Simulation summary

At the r2SCAN+rVV10 level, LiAuCl2 (R-3m) shows a calculated min. direct gap of 3.47 eV.

At the DFT (r2SCAN) level, Ag2FeIO6 (P21/c) shows a calculated min. direct gap of 0.62 eV.

At the hybrid DFT (HSE06) level, Rb2AgAuTe2 (P2/m) shows a calculated min. direct gap of 1.83 eV.

At the DFT (r2SCAN) level, A-site-ordered perovskite Cu3CdMn4O12 shows a calculated min. direct gap of 0.81 eV.

At the DFT (PBE) level, Li3MgTaO5 (P-1) shows a calculated min. direct gap of 4.31 eV.

According to r2SCAN+U, Rb2CeF6 (Cmcm) has a calculated min. direct gap of 3.03 eV.

At the hybrid DFT (HSE06) level, CsBe4As3 (P4/mmm) shows a calculated min. direct gap of 1.34 eV.

According to r2SCANh, RbInSe2 (C2/c) has a calculated min. direct gap of 2.92 eV, a theoretical density of 4.19 g cm⁻³ and an energy above the convex hull of competing phases of 49 meV per atom.

At the hybrid DFT (HSE06) level, RbSnF3 (P63mc) shows a calculated min. direct gap of 5.64 eV, a theoretical density of 2.98 g cm⁻³ and an energy above the convex hull of competing phases of 51 meV per atom.

At the hybrid DFT (HSE06) level, Bi2Cd3I12 (P622) shows a calculated min. direct gap of 3.65 eV.

According to hybrid DFT (HSE06), SbTeF (P63mc) has a calculated min. direct gap of 1.75 eV.

At the hybrid DFT (HSE06) level, CuFe3O6 (Cm) shows a calculated min. direct gap of 1.76 eV.